DFT-LDA gives KVSe2 (P63/mmc) an atomic volume of 19.9 Å³/atom. GGA-PBEsol predicts that Mn3Fe2Ni2 (R3m) has an E<sub>f</sub> of 0.04 eV atom⁻¹. AM05+U predicts that rhombohedral HoInSe<sub>2</sub> (R-3m, no. 166) has a density of states within about 0.2 eV of the Fermi energy of 1.289 states/eV per atom, a ⟨v<sub>F</sub>⟩ of 1.573 10⁵ m/s, a spin polarization P close to the Fermi level of -71.44 % and a maximum local spin moment of 3.471 μ_B. r2SCAN meta-GGA predicts that TiCo3 (Fm-3m) has a density of states within about 0.2 eV of the Fermi energy of 1.108 states/eV per atom, a ⟨v<sub>F</sub>⟩ of 2.442 10⁵ m/s, a spin polarization P close to the Fermi level of -41.59 % and a maximum local spin moment of 1.972 μ_B. r2SCAN meta-GGA predicts that orthorhombic Cs<sub>3</sub>NaTe<sub>4</sub> (Immm, no. 71) has an atomic volume of 49.9 Å³/atom. r2SCAN meta-GGA gives trigonal Mn<sub>3</sub>Co<sub>4</sub>Pt<sub>3</sub> (P3m1, no. 156) (remark: doubtful) a magnetic moment of 1.78 Bohr magnetons per atom. r2SCAN meta-GGA predicts that hexagonal Al<sub>3</sub>Y<sub>3</sub>AgCuZn (P-6, no. 174) has an atomic volume of 20.1 Å³/atom. DFT-LDA gives tetragonal CrFe<sub>2</sub>Ru (I4/mmm, no. 139) (remark: doubtful: it includes the strain energy of another functional's geometry) an E<sub>f</sub> of 0.02 eV atom⁻¹. optPBE-vdW gives triclinic NCl (P-1, no. 2) a theoretical smallest valence-to-conduction band gap at the same k-point of 2.744 eV. r2SCAN meta-GGA predicts that orthorhombic Lu<sub>3</sub>NbO<sub>7</sub> (Pnma, no. 62) (on the lattice of La3NbO7) (remark: without LO-TO splitting) has a highest Γ-point phonon frequency of 855 cm-1. TPSS predicts that orthorhombic SnGeO<sub>4</sub> (Cmmm, no. 65) (+2.4% biaxial strain in the (100) plane) has an electron effective mass m* of 0.15 m₀. GGA-PBEsol predicts that monoclinic AgTiBi<sub>2</sub>Te<sub>4</sub> (P2/m, no. 10) (at 2 GPa) has an atomic volume of 26.0 Å³/atom. PBEsol+SOC predicts that rhombohedral Rh<sub>3</sub>Sn<sub>4</sub> (R-3m, no. 166) has a density of states within about 0.2 eV of the Fermi energy of 0.789 states/eV per atom. MACE-MPA-0 (machine-learned potential) gives tetragonal Ba<sub>3</sub>Lu<sub>2</sub>Se<sub>6</sub> (I4/mmm, no. 139) an E<sub>f</sub> of -1.90 eV atom⁻¹. r2SCAN+D3(BJ) gives C9H5N (P-1) an a of 3.761 Å, a b lattice parameter of 8.781 Å, a lattice constant c of 10.18 Å, a crystallographic density D<sub>x</sub> of 1.300 g/cc, a ⟨d<sub>NN</sub>⟩ of 1.148 Å and a shortest bond length from N to its first coordination sphere of 1.336 Å. EAM (force field) gives orthorhombic Ti<sub>7</sub>W<sub>5</sub> (Cmmm, no. 65) (+1.5% biaxial strain in the (001) plane) an atomic volume of 17.0 Å³/atom. HSE06 hybrid DFT predicts that orthorhombic InGaAs<sub>2</sub> (Pmm2, no. 25) (remark: doubtful) has a ⟨v<sub>F</sub>⟩ of 14.43 10⁵ m/s. PBE0 predicts that orthorhombic RuS<sub>2</sub> (ruthenium disulfide) (Pnnm, no. 58) has a theoretical energy band gap of 2.35 eV. When RuS2 (Pa-3) is measured, the band gap is 1.38 eV. HSE06 hybrid DFT predicts that Mg3HgS4 (P-43m) has a theoretical energy band gap of 3.01 eV. GFN1-xTB (tight binding) gives monoclinic Ge<sub>3</sub>SiC<sub>2</sub> (Cm, no. 8) (at 5 GPa) a theoretical energy band gap of 0.00 eV. MN12-SX predicts that orthorhombic Mg<sub>2</sub>HgZnSeTe<sub>3</sub> (Amm2, no. 38) has a theoretical energy band gap of 1.49 eV. DD-r2SCANH gives monoclinic AgGa<sub>2</sub>S<sub>3</sub>Cl (Cm, no. 8) a theoretical energy band gap of 3.14 eV. DD-RSH-CAM+SOC predicts that CuS3SnY (#11) ((001) biaxial strain, ε = -1.5%) has a theoretical energy band gap of 2.22 eV. PET-OMat-S (machine-learned potential) gives PtNi3Ge2 (P-6m2) an elastic stiffness constant C<sub>11</sub> of 210.0 GPa, an elastic stiffness constant C<sub>12</sub> of 248.4 GPa, an elastic stiffness constant C<sub>13</sub> of 110.4 GPa, an elastic stiffness constant C<sub>33</sub> of 214.1 GPa and an elastic stiffness constant C<sub>44</sub> of 15.77 GPa.